When Heusler Co2MnGa is calculated with PBEsol, the lattice constant a is 5.656 Å, the density is 8.905 g/cm³, the mean distance to the nearest neighbour is 2.449 Å and the shortest distance between two atoms is 2.449 Å. As measured, it has a = 5.767 Å (Heusler). When the Bi_Ge defect (site 2 of 2) in GeSi2N4 [Pm, No. 6] (dopant: Bi, 12.5%) is calculated with PBEsol, the lattice constant a is 7.746 Å, the lattice constant b is 2.991 Å, the lattice constant c is 7.812 Å, the mean distance from the doped site to its 4 nearest neighbours is 2.127 Å and the change in volume per atom is 2.116 %. We ran PBEsol on Ti substituting for Ta in C15 TaV2 [Fd-3m] (1 in 8) and found that its lattice constant a is 7.046 Å, its mean distance from the doped site to its 16 nearest neighbours is 2.949 Å and its change in volume per atom is -0.255 %. We ran PBEsol on InGa2Sb2As [P3m1, No. 156] and found that its lattice constant a is 4.316 Å, its lattice constant c is 10.63 Å, its density is 5.543 g/cm³, its mean distance to the nearest neighbour is 2.618 Å and its shortest distance between two atoms is 2.586 Å. We ran r2SCAN on the Si_Ga defect (site 2 of 2) in In2Ga2AlSb5 [C2, No. 5] (substituted fraction x = 1/6) and found that its lattice constant a is 6.323 Å, its lattice constant b is 31.57 Å, its lattice constant c is 4.503 Å, its mean distance from the doped site to its 4 nearest neighbours is 2.659 Å and its change in volume per atom is 0.500 %. When LiAl [R-3m, No. 166] (+2% biaxial strain in the (111) plane) is calculated with PBEsol, the lattice constant a is 4.558 Å and the lattice constant c is 10.92 Å. We ran PBEsol on Na substituting for La in LaCu2 [P6/mmm] (1 in 12) and found that its lattice constant a is 4.256 Å, its lattice constant c is 3.746 Å, its mean distance from the doped site to its 12 nearest neighbours is 3.082 Å and its change in volume per atom is -0.462 %. We ran PBE on ordered Ge0.8Si0.2 [C2/m, No. 12] and found that its lattice constant a is 6.987 Å, its lattice constant b is 4.036 Å and its lattice constant c is 16.58 Å.